{"formula": "MgScPt", "sg": "I4mm", "case": "on the lattice of MgScNi", "xc": "PBEsol", "resistivity times mean free path, ρλ (in the basal plane) [10⁻¹⁶ Ω m²]": 12.57, "resistivity times mean free path, ρλ (along c) [10⁻¹⁶ Ω m²]": 9.312}